Calculated properties

Crystal  Symmetry  Case  Functional  Remark  Result
HfO2  Pca21  Sr on Hf's site next to Y on Hf's site, in its lowest form at each charge  DFT-r2SCAN  not checked against measurements  Ω_rel for q = -1 with EF at the valence-band maximum 20.5 Å^3; relaxation volume for q = -1, EF at the CBM 18.7 Å^3; slope of defect formation energy vs. (001) biaxial tensile strain, charge state -1, Fermi level at VBM -330 meV/%; strain sensitivity of the charged-state formation energy at the VBM, q = -1, uniaxial tensile stress along [100], signed per unit tensile strain -109 meV/%
clean Mo(100) surface after addition of 20.2 Cl/nm²  -  recoil ejection of Cl from the surface, T = 0 K, cell area A = 0.79 nm², E_recoil = 5.484 eV, outward and ⊥ surface, Cl bound to 1 surface Mo, height −2.27 Å relative to the topmost atom, single trajectory  r²SCAN molecular dynamics  -  restoring force on Cl at 9.64 fs 1.37 eV/Å; restoring force on Cl at 20.11 fs 1.03 eV/Å; restoring force on Cl at 30.98 fs 0.95 eV/Å; restoring force on Cl at 42.61 fs 0.88 eV/Å; restoring force on Cl at 53.04 fs 0.79 eV/Å; restoring force on Cl at 66.41 fs 0.87 eV/Å
splitting of Hf(NH2)I3* into HfI3* + NH2* on the mixed hafnium/nitrogen-terminated HfN(100) surface  -  -  harmonic transition-state theory on RPBE//rev-vdW-DF2  -  log₁₀ of the forward rate constant kf (s⁻¹) at 200 °C -2.1; log₁₀ of the forward rate constant kf (s⁻¹) at 300 °C 0.5; log₁₀ of the forward rate constant kf (s⁻¹) at 400 °C 2.4; log10 of the reverse reaction rate per site in s⁻¹ at unit coverages and 300 °C 10.6
a shorted capacitor of tetragonal (P4mm) PbTiO3 (001) between Cr(001) electrodes  -  16 cation planes thick, ending in TiO2 below and PbO above, bcc Cr strained to fit the film, abrupt single-domain model, polarized away from the top interface  PBEsol on r²SCAN+rVV10 geometries  the same calculation in HSE06 missed its lab check; sensitive to the k-mesh; carriers spilled into the film in r2SCAN+rVV10, so barriers and fields reflect a pinned band edge, not the interface  Schottky barrier for electrons ΦBn (P away from the contact) -0.11 eV; Φn (P pointing toward the interface) -0.20 eV; hole barrier height for polarization directed away from the interface 1.78 eV; φBp at the interface where P points from the film into the electrode 1.87 eV